First-principles data

At the r2SCAN meta-GGA level, Pb<sub>4</sub>C<sub>3</sub>Ge [Amm2] (-3% equibiaxial strain in (010), other strain components zero) shows a mean distance to the closest neighbouring atom of 2.326 Å, a shortest C–neighbor distance in the first coordination shell of 2.265 Å and a longest C bond length in the first coordination shell of 2.428 Å.
At the DFT (PBEsol) level, Sn<sub>3</sub>GeSi<sub>2</sub>N<sub>8</sub> [Pm] (+3% equibiaxial strain in (001), other strain components zero) shows a mean distance to the closest neighbouring atom of 1.864 Å, a shortest Sn–neighbor distance in the first coordination shell of 1.994 Å and a longest Sn bond length in the first coordination shell of 2.124 Å.